We ran HISS on a gold dopant on an indium site (AuIn) in bixbyite indium sesquioxide (6-coordinate In site, mean In–O bond length 2.19 Å, spin-only moments 1 μB (charge +1) and 0 μB (charge 0), charge +1 in a higher-lying local minimum) (remark: one charge is never the lowest (negative U); the host also self-traps holes; such barriers missed their lab check, and real ones can be far lower) and found that its hole capture barrier E<sub>b</sub> (classical, CCD, initial charge state q = 0) is 0.04 eV and its Marcus barrier for valence-band hole capture by the 0 charge state is 0.01 eV.
When a phosphorus dopant on a silicon site adjacent to a phosphorus dopant on a silicon site (PSi–PSi) in beta-trisilicon tetranitride (spin state with total moment 1 μB for defect charge +1 and 0 μB for defect charge 0, metastable form of the defect at charge 0) is calculated with DFT-r2SCAN (remark: one charge is never the lowest (negative U); from an extrapolated curve; such barriers missed their lab check, and real ones can be far lower), the hole capture barrier E<sub>b</sub> (classical, CCD, initial charge state q = 0) is 0.30 eV.
When a molybdenum interstitial (Mo<sub>i</sub>) in α-aluminium oxide (space group R-3c) (spin-polarized, total moment 2 μB at charge state +4 and 3 μB at charge state +3) is calculated with DFT-r2SCAN (remark: the same atoms are lower as another defect; an unsure charge correction; such barriers missed their lab check, and real ones can be far lower), the hole capture barrier E<sub>b</sub> (classical, CCD, initial charge state q = +3) is 0.03 eV and the Marcus barrier for valence-band hole capture by the +3 charge state is 0.03 eV.
When a tungsten interstitial (W<sub>i</sub>) in monoclinic hafnium dioxide (spin-polarized, total moment 0 μB at charge state 0 and 1 μB at charge state -1) is calculated with DFT-HSE06 (remark: the spin is unsure; a lower electronic state was found; the carrier changes its orbital on the way; from an extrapolated curve; such barriers missed their lab check, and real ones can be far lower), the electron capture barrier E<sub>b</sub> (classical, CCD, initial charge state q = 0) is 0.19 eV and the Marcus electron-capture barrier, q = 0 is 0.08 eV.
When a substitutional Re impurity at the Sn site in rutile SnO2 (M_tot = 2 μ_B at q = +1, M_tot = 3 μ_B at q = 0) is calculated with HISS (remark: such barriers missed their lab check, and real ones can be far lower), the electron capture barrier E<sub>b</sub> (classical, CCD, initial charge state q = +1) is 0.01 eV, the Marcus electron-capture barrier, q = +1 is 0.01 eV and the Marcus barrier for valence-band hole capture by the 0 charge state is 0.83 eV.
We ran DFT-HSE06 on a tin dopant on a gallium site adjacent to a hydrogen interstitial (Sn<sub>Ga</sub>–H<sub>i</sub>) in gallium mononitride (spin state with total moment 1 μB for defect charge +1 and 0 μB for defect charge 0, metastable form of the defect at charge +1) (remark: one charge is never the lowest (negative U); from an extrapolated curve; such barriers missed their lab check, and real ones can be far lower) and found that its electron capture barrier E<sub>b</sub> (classical, CCD, initial charge state q = +1) is 0.18 eV.
We ran DD-r²SCAN on a gallium dopant on a hafnium site adjacent to an oxygen vacancy (GaHf–VO) in hafnium zirconate (space group Pc) (on the O sublattice with 2 Hf and 1 Zr neighbours, average bond length 2.11 Å, total magnetization 1 μB for q = -2 and 0 μB for q = -3) (remark: it has rearranged away from the named sites; such barriers missed their lab check, and real ones can be far lower) and found that its electron capture barrier E<sub>b</sub> (classical, CCD, initial charge state q = -2) is 0.01 eV and its Marcus electron-capture barrier, q = -2 is 0.01 eV.
When a carbon dopant on a silicon site adjacent to an oxygen vacancy (CSi–VO) in alpha-quartz silicon(IV) oxide (space group P3<sub>2</sub>21) (spin state with total moment 1 μB for defect charge +1 and 0 μB for defect charge 0, metastable form of the defect at charge 0) is calculated with DD-r²SCAN (remark: one charge is never the lowest (negative U); one vibration describes it poorly; such barriers missed their lab check, and real ones can be far lower), the hole capture barrier E<sub>b</sub> (classical, CCD, initial charge state q = 0) is 0.38 eV and the Marcus barrier for valence-band hole capture by the 0 charge state is 0.21 eV.
We ran DD-r²SCAN on a nitrogen dopant on an oxygen site (NO) in rhombohedral lanthanum aluminum oxide (spin state with total moment 0 μB for defect charge +3 and 1 μB for defect charge +2, metastable form of the defect at charge +3) (remark: a lower electronic state was found; one charge is never the lowest (negative U); one vibration describes it poorly; such barriers missed their lab check, and real ones can be far lower) and found that its hole capture barrier E<sub>b</sub> (classical, CCD, initial charge state q = +2) is 0.22 eV.
When Si on Ga's site next to a vacancy of In in InGaZnO4 (space group P2/m) (with its cations ordered, on the In site with 6 O neighbours at a mean 2.19 Å, net spin 2 μB at charge +2 and 1 μB at charge +1) is calculated with DFT-HSE06 (remark: the same atoms are lower as another defect; from an extrapolated curve; such barriers missed their lab check, and real ones can be far lower), the electron capture barrier E<sub>b</sub> (classical, CCD, initial charge state q = +2) is 0.32 eV, the Marcus electron-capture barrier, q = +2 is 0.41 eV, the hole capture barrier E<sub>b</sub> (classical, CCD, initial charge state q = +1) is 0.07 eV and the Marcus barrier for valence-band hole capture by the +1 charge state is 0.08 eV.
We ran DFT-r2SCAN on a cobalt dopant on a gallium site (CoGa) in monoclinic gallia (Ga sublattice position coordinated by 6 O atoms, mean separation 2.00 Å, total spin magnetization 1 μB (charge state +1), 0 μB (charge state 0)) (remark: the spin is unsure; a lower electronic state was found; the host also self-traps holes; from an extrapolated curve; such barriers missed their lab check, and real ones can be far lower) and found that its hole capture barrier E<sub>b</sub> (classical, CCD, initial charge state q = 0) is 0.00 eV.
When a substitutional gold impurity adjacent to a substitutional bismuth impurity (AuSi–BiSi) in elemental silicon (spin state with total moment 3 μB for defect charge +1 and 2 μB for defect charge 0, metastable form of the defect at charge 0) is calculated with HISS (remark: the spin is unsure; from an extrapolated curve; such barriers missed their lab check, and real ones can be far lower), the electron capture barrier E<sub>b</sub> (classical, CCD, initial charge state q = +1) is 2.41 eV and the hole capture barrier E<sub>b</sub> (classical, CCD, initial charge state q = 0) is 0.20 eV.